DFT results

| Crystal | Symmetry | Case | Theory | Remark | Result |
|---|---|---|---|---|---|
| V_O in amorphous Ga-Zn-O (Ga:Zn = 1:2 at. ratio) | - | mean over samples | HISS + transition-state theory with r2SCAN prefactors | a learned potential made the glass; not checked against measurements | log10 D (cm²/s) at 100 °C, E_F at the CBM, with trapping in charge state 0 -33.7; log10 D (cm²/s) at 200 °C, E_F at the CBM, with trapping in charge state 0 -26.6; log10 D (cm²/s) at 300 °C, E_F at the CBM, with trapping in charge state 0 -22.0; log10 D (cm²/s) at 400 °C, E_F at the CBM, with trapping in charge state 0 -18.8 |
| molecular O₂ interstitial defect in a-InGaZnO₄ | - | Fermi energy at the conduction band edge, relative to gaseous O₂ | HSE06 (relaxed in HSE06) | a learned potential made the glass; not checked against measurements, and a related check on crystals missed; without dispersion | std. dev. of E_form over sites bordering voids at charge 0 0.45 eV; std. dev. of E_form over sites bordering voids at charge -1 0.30 eV; std. dev. of E_form over sites bordering voids at charge -2 0.34 eV |
| wurtzite ZnO alloyed with Li and Ga at 25% and 25% of the cation sites, respectively | - | zero pressure, one Zn₂₄Li₁₂Ga₁₂O₄₈ SQS | hybrid DFT (HSE06) | not checked against measurements | basal-plane static dielectric constant at fixed strain 8.59; clamped static relative permittivity along the c axis 9.09 |
| amorphous gallium-zinc oxide (5:1 Ga:Zn) | - | O atom (bonded to 3 Ga; 2.89 Å from the defect) at an O vacancy holding two H (charge +2; as one H on metal and a hydroxyl; the missing O was bonded to 3 Ga; nearest metals Ga at 1.8 Å, Ga at 1.9 Å, Ga at 2.2 Å, Ga at 3.4 Å and Ga at 3.7 Å) | HSE06 on r2SCAN geometries | such values missed their lab check; a learned potential made the glass | ¹⁷O QCC (C_Q) 4.60 MHz |
| CH₃-functionalized α-cristobalite SiO₂(101) with 4.9 Si–CH₃ sites/nm² | - | F atom (in C4F6; bonded to C; F-C 1.31 Å; one of 3 alike) of reacted hexafluorobutadiene (turned into C5H3F6 (with CH3 from the slab, on Si)), coverage = 0.61/nm2 | r2SCAN ΔSCF on r2SCAN+rVV10 geometries | its lab check passed, but had no case like this; other products may be lower | fluorine 1s ionisation energy referred to the adsorbate-free surface's vacuum level after calibration against a single measured line 693.37 eV |
| TiN | Fm-3m | dissolved Li, rich limits set by the pure elements or spontaneous vacancies, ignoring other compounds | RPBE on r2SCAN geometries | not checked against measurements | Q_int (equilibrium, Ti-rich, from the most stable site) 5.39 eV; Q_int (equilibrium, N-rich, from the most stable site) 7.16 eV |
| gaseous SiH2(SMe) | - | name: dihydrido(methanethiolato)silicon | r2SCAN-D4//ωB97X-D3(BJ) | not checked against measurements | ionization energy without geometry relaxation 7.88 eV; adiabatic IE 7.09 eV; VEA 0.78 eV; adiabatic electron affinity (AEA) 1.52 eV; E(neutral) − E(anion) at the anion's equilibrium geometry 2.21 eV |
| V2AlC | P63/mmc | - | optB86b-vdW on r2SCAN geometries | - | formation energy per atom (against diamond) -0.57 eV per atom |
| amorphous HfO₂ surface with OH groups at a density of 6.7 nm⁻², following the adsorption step Ru(DMBD)(CO)₃ → Ru(DMBD)(CO)₂* + CO | - | reaction Ru(dmbd)(CO)2* + H2 → RuH(CO)2(dmbd·H)* (and then RuC8H12O2 leaves to the gas), 1.19 nm² surface unit cell | optB88-vdW//r2SCAN+rVV10 | not checked against measurements; one patch of a glass that a learned potential made; the precursor's own reaction is doubtful | reaction energy before product desorption, relative to the separated reactants, with the surface annealed -0.39 eV; energy of the separated products relative to the separated reactants, with surface annealing 0.63 eV; desorption energy E_des of the gas-phase product 1.02 eV |
| the reaction CH3N(C)CH2CH2N(CH)CH3* → CH3N(C)CH2CH2NCH3* + CH* on Al/Ni-terminated NiAl(110) | - | - | harmonic transition-state theory on r2SCAN+rVV10//rev-vdW-DF2 | the same calculation in rev-vdW-DF2 missed its lab check on barriers | log10(k_f/s⁻¹) at 200 °C 6.0; log10(k_f/s⁻¹) at 300 °C 7.4; log10(k_f/s⁻¹) at 400 °C 8.3; lg(k_rev/s⁻¹) at 300 °C, site-normalised, unit coverages 5.0 |
| reaction of [AsCl₂(OH)] with H⁺ and Cl⁻ in water to give [AsCl₃] and H₂O | - | - | r2SCAN-D4/SMD//B3LYP-D4 with no outer waters and a literature proton hydration energy | not checked against measurements, and ωB97M-V/SMD's mean absolute error on binding constants is 8.1 log units | base-10 logarithm of the equilibrium constant at 25 °C 1.9 |
| zinc-blende AlAs | F-43m | O on As's site, charge -1, O relaxed off the site, no free-carrier scattering, 1e20 defects/cm³, 300 K, relaxation-time approximation | r2SCAN + T-matrix and Boltzmann transport | this method missed its lab check on dopants that give free carriers; the defect's scattering is probably a little low | frequency below which phonons carry 50% of the heat 1.5 THz; phonon mean-free-path threshold below which 50% of heat conduction occurs 270 nm |
| V_OH defect (one H inside an O vacancy) in amorphous In₂O₃ | - | site mean | DFT (r2SCAN) | a learned potential made the glass; not checked against measurements; only 7 of 21 sites gave a value; leaves out levels buried in the valence band, so may be too shallow; some of its traps are shallow in r2SCAN, and may ionise in a larger cell | E_d − E_C (filled KS defect level), q = -1 0.08 eV |
| cubic iridium (Ir) | Fm3̄m, No. 225 | freestanding 1.11 nm (111) film, slab of 5 atomic layers, ordered O adlayer (7.8 atoms/nm²) on the top surface, 300 K, transport along [101̄], projected onto atomic spheres | DFT (r2SCAN) | - | proportion of the total ballistic conductance G_bal in the oxygen adlayer 1.4 %; relative contribution of atomic layer 1 from the top to the ballistic conductance 17.5 %; relative contribution of atomic layer 2 from the top to the ballistic conductance 19.1 %; relative contribution of atomic layer 3 from the top to the ballistic conductance 16.7 %; relative contribution of atomic layer 4 from the top to the ballistic conductance 20.4 %; relative contribution of atomic layer 5 from the top to the ballistic conductance 25.0 % |
| HCN adsorbed on Si-terminated tetragonal WSi2(112) | - | - | r2SCAN+rVV10//rev-vdW-DF2 | the same calculation in rev-vdW-DF2 missed its lab check on binding energies; the surface itself rearranges | free energy of adsorption with harmonic vibrational contributions at 200 °C and 10 Pa -0.47 eV; free energy of adsorption with harmonic vibrational contributions at 300 °C and 10 Pa -0.20 eV; free energy of adsorption with harmonic vibrational contributions at 400 °C and 10 Pa 0.06 eV |
| gaseous SbEt | - | name: ethylantimony | CCSD(T)//ωB97X-D3(BJ) | not checked against measurements | ionization energy without geometry relaxation 7.91 eV; adiabatic IE 7.85 eV; VEA 0.98 eV; adiabatic electron affinity (AEA) 1.05 eV; E(neutral) − E(anion) at the anion's equilibrium geometry 1.02 eV |
| gallium phosphide (GaP) | - | vacant Ga site (Va_Ga), charge -1, spin 1, about C3v symmetry, nucleus: Ga with 4 P at 2.36 to 2.39 Å, 2.36 Å from the atom with the most spin, mean of 6 alike | DD-PBE0 on HSE06 geometries | - | Voronoi spin population of the atom 0.018 electrons |
| gas-phase dissociation GeH3Me⁺ (in loosely held pieces) → GeH3⁺ + CH3 | - | - | ωB97M-V//ωB97X-D3(BJ) | not checked against measurements | fragmentation energy at 0 K 1.58 eV |
| TiO₂:Zr (rutile, 1 Zr_Ti in 8 f.u.) | - | stress-free, space group C2/m, the ideal rutile cell's axes a ≤ b | PBEsol on r2SCAN+rVV10 geometries | not checked against measurements | mean Z*_aa(O) -3.00 e; bb component of the Born effective charge tensor averaged over O sites -3.00 e; mean Z*_cc(O) -3.67 e |
| NF3 adsorbed on bare W(110) | - | coverage 0.88 per nm², intact | r2SCAN+rVV10 | at best metastable, as a reacted form is lower in r2SCAN+rVV10 | surface distortion energy 0.05 eV; E(adsorbate in adsorbed geometry) − E(relaxed free adsorbate) 0.01 eV; interaction energy between the distorted adsorbate and distorted surface -0.58 eV; nonlocal correlation contribution to the adsorption energy (dispersion) -0.26 eV; change in zero-point vibrational energy on adsorption 0.00 eV; maximum harmonic frequency of the adsorbate 792 cm^-1 |
| amorphous 4:1:1 indium-gallium-zinc oxide | - | In atom (bonded to 5 O at 2.05 to 2.27 Å), quenched structure 3, no defects | HSE06 on r2SCAN geometries | such values missed their lab check, which had only other elements; a learned potential made the glass | C_Q(¹¹⁵In) -123 MHz |
| Ce-doped o-ZrO₂ (Pca2₁) at 12.5% of the cation sites, with the dopants layered in successive adjacent cation planes perpendicular to b | - | homogeneous switching, Pca2_1 → Pbcm → Pca2_1 with O crossing the cation planes, stress-free Zr₂₈Ce₄O₆₄ cell | r2SCAN+rVV10 | - | mean displacement of the anion sublattice relative to the cation sublattice 0.773 Å; effective charge per anion over the polarisation reversal path -2.03 e |
| Gd-doped, O-deficient tetragonal Hf₀.₅Zr₀.₅O₂ (P42/nmc) with Gd on 12.5% of cation sites and compensating vacancies on 3.12% of O sites | - | in-plane cell vectors of the polar phase's (001) plane scaled by -2% biaxial strain, own orientation of lowest energy, one special quasi-random Hf₁₄Zr₁₄Gd₄O₆₂ cell | r2SCAN+rVV10 | the tetragonal cell is distorted, and is tetragonal only on average; nearer to cubic than to tetragonal | crystal volume per cation-sublattice site 33.42 Å^3; σ_in-plane, mean (+ tensile, − compressive) -5.2 GPa |
| inward diffusion of C at the Mo(110) surface | - | 1.8 C atoms/nm², from its most stable site up to 2.15 Å deep to that 2.15 to 4.3 Å deep | r2SCAN+rVV10 + harmonic transition-state theory on rescaled rev-vdW-DF2 geometries and vibrations | - | decimal logarithm of the rate constant k in reciprocal seconds at 200 °C -10.9; decimal logarithm of the rate constant k in reciprocal seconds at 300 °C -6.7; decimal logarithm of the rate constant k in reciprocal seconds at 400 °C -3.8 |